ZrHfCTe (P-3m1), neutral Te-on-Hf antisite defect (Te_Hf), 32-atom cell, from the pure elements / PBEsol / defect formation enthalpy ΔHf: 5.71 eV
Cu4TiMg (F-43m), neutral Cu vacancy (V_Cu), 24-atom cell, from the pure elements / r2SCAN / defect formation enthalpy ΔHf: 1.41 eV
Tl13Na3K8 (R-3m), neutral K vacancy (V_K) (12-fold site), 24-atom cell, from the pure elements / PBEsol / defect formation enthalpy ΔHf: 0.82 eV
ordered In0.25Ga0.5Al0.25P (I-4), neutral Al vacancy (V_Al), 40-atom cell, from the pure elements / r2SCAN / defect formation enthalpy ΔHf: 5.35 eV